* (0001) face of beta-Si₃N₄ bearing, per square nanometer, 6.0 F and 6.0 NH, then modified by adsorption of 0.7 HF per square nanometer, reaction HF(g) → HF(surface, split or whole), cell area 1.50 nm²: HSE06//r2SCAN+rVV10 (remark: not checked against measurements) average reaction energy from zero to this coverage -0.19 eV
* amorphous Ga-Zn-O with Ga:Zn = 1:2, Zn atom (bonded to 4 O; 2.80 Å from the defect) at an O vacancy holding two H (charge 0; as two H on metals; the missing O was bonded to 1 Ga and 3 Zn; nearest metals Zn at 1.6 Å, Ga at 1.9 Å, Zn at 1.9 Å, Zn at 3.0 Å and Zn at 3.2 Å): LAK on r2SCAN geometries (remark: such values missed their lab check; a learned potential made the glass) ⁶⁷Zn quadrupole coupling C_Q (eQV_zz/h) -25.5 MHz
* the 180° domain wall on (100) in polar orthorhombic (Pca21) HfO2, with the tetragonal pattern reversed and the polar layers in register, at +1% biaxial strain across the polar axis: r2SCAN+rVV10 mean Hf bond length inside a domain 2.153 angstrom, mean bond distance around Hf atoms at the domain wall 2.163 angstrom, Hf mean bond length (moving domain wall, transition state) 2.153 angstrom
* OH* on Ni/Si-terminated NiSi(111), A = 1.16 nm²: rev-vdW-DF2 (remark: the surface itself rearranges; may be far too high, as forms that rebuild the surface were set aside) work function Φ at 13.8 nm⁻² 4.66 eV, average net Bader charge on each adsorbate at 13.8 nm^-2 -0.80 e, work function Φ at 14.7 nm⁻² 4.46 eV, average net Bader charge on each adsorbate at 14.7 nm^-2 -0.80 e
* rhombohedral YOF [R-3m, #166], W interstitial defect: DD-RSH-CAM (remark: a lower state may be missing; spin-orbit coupling matters here, and is left out; less sure for a partly filled d or f shell; a charge may not be stable; the host's gap may be too wide; this method missed its lab check) ε(+4/+3) − Ev 3.69 eV, Ec − ε(+4/+3) 4.83 eV, ε(+3/+2) − Ev 3.92 eV, Ec − ε(+3/+2) 4.60 eV
* bare W(110) surface, Cl atom (in Cl3W; bonded to W, and to 2 W of the surface) of reacted WCl5 (split into Cl3W (on W) and 2 × Cl (on W)), surface concentration Γ = 0.88 nm⁻²: r2SCAN on r2SCAN+rVV10 geometries (remark: other products may be lower) atoms-in-molecules (AIM) charge on Cl in the ground state -0.61 e, Bader charge of Cl with the core hole (hole charge included) -0.11 e, number of electrons gained by the adsorbate on core-hole formation from Bader analysis, which overestimates the charge transfer 0.66
* Ni₂Si [Pnma, #62], V_Ni–H complex, lowest-energy Ni site: PBEsol on rescaled r2SCAN geometries (remark: not checked against measurements; includes the vacancy's move to another kind of site) log10 of the vacancy concentration per host atom required to trap 50% of the H at 100 °C -4.5, log10 of the vacancy concentration per host atom required to trap 50% of the H at 400 °C -2.8, log10 of the vacancy concentration per host atom required to trap 50% of the H at 800 °C -1.9
* the reaction CHCHCHCCH* → CHCHCCH* + CH* on Al-terminated θ-CuAl2(001): harmonic transition-state theory on rev-vdW-DF2 (remark: this method missed its lab check on barriers) log10 of the rate constant of the forward reaction in s⁻¹ at 200 °C 0.4, log10 of the rate constant of the forward reaction in s⁻¹ at 300 °C 2.6, log10 of the rate constant of the forward reaction in s⁻¹ at 400 °C 4.1, log10(k_rev/s⁻¹) at 300 °C, per site at unit coverages 2.8
* Ne + Zn system (two neutral atoms in free space), lowest-energy state found, with respect to the isolated atoms: scalar-relativistic CCSD(T) (remark: not checked against measurements) interatomic potential at 2.8 Å 0.096 eV, interatomic potential at 3 Å 0.049 eV
* N-for-O substitution in amorphous In-Zn oxide with 1 In to every 1 Zn, for EF at the conduction band minimum and ½N₂ and ½O₂ reservoirs, at the oxygen site formerly bound to zinc at 1.87 and 1.95 Å and indium at 2.03 Å: HSE06 (relaxed in HSE06) (remark: a learned potential made the glass; not checked against measurements, and a related check on crystals missed; one site in one model) energy of formation for charge state +1 4.95 eV, energy of formation for charge state 0 4.40 eV
* [Ce(OH)₃(H₂O)₃](aq), doublet state, octahedral geometry: ωB97M-V/SMD//B3LYP-D4 with 12 explicit outer waters net intrinsic atomic orbital charge of the outer-sphere water molecules -0.21 e
* amorphous Ga-Zn oxide (Ga:Zn = 1:1), O atom (bonded to 1 Ga and 3 Zn; 2.75 Å from the defect) at interstitial H (charge -1; as a hydroxyl; nearest metals Ga at 2.2 Å, Ga at 2.4 Å, Zn at 2.4 Å, Zn at 2.6 Å and Zn at 2.7 Å): LAK on r2SCAN geometries (remark: such values missed their lab check; a learned potential made the glass; metals trap two of the electrons, and in HSE06 such forms are almost never as stable as charge +1; includes a lasting rearrangement of the glass) ¹⁷O quadrupolar coupling constant C_Q -2.62 MHz
* non-crystalline SiO₂ of normal mass density from a bond-switching simulation, reaction Si-O + HF → Si-F + H-O of one molecule with one Si-O bond, attack on the Si of an SiO4 unit at one 1.64 Å bond chosen for a low saddle point, leaving O shared by 2 Si with a bridging angle of 129°: transition-state theory on r2SCAN+rVV10 (remark: not checked against measurements; the glass is a bond-switching model; the highest of 2 saddles; no tunnelling or back reaction) log₁₀ A (pre-exponential factor A in s⁻¹, with zero-point correction, 900 °C) 12.2
* Al in place of Zr paired with a vacancy of O at the 180° domain wall on (100) in polar orthorhombic (Pca21) ZrO2, with the tetragonal pattern reversed and the polar layers in register, charge +1, defect at (0, 0, 0) and (-0.25, -0.25, 0.25) of the non-polar parent's cell, 3-fold O site, one defect per 51 Å² of wall: LDA on r2SCAN+rVV10 geometries (remark: not checked against measurements; uncorrected for its images' field, which can attract the wall) magnitude of ΔE between the domains on either side of the wall 0.008 eV
* amorphous In-Ga-O with In:Ga = 1:2, O atom (bonded to 2 In and 2 Ga at 1.86 to 2.56 Å), sample 1, generated by quenching, no defect introduced: LAK on r2SCAN geometries (remark: such values missed their lab check; a learned potential made the glass) ¹⁷O quadrupolar coupling constant C_Q 3.57 MHz
* removal of NH₃ from gaseous GeF₄(NH₃) to leave GeF₄: ωB97M-V//ωB97X-D3(BJ) (remark: not checked against measurements) BDE(0 K) 0.72 eV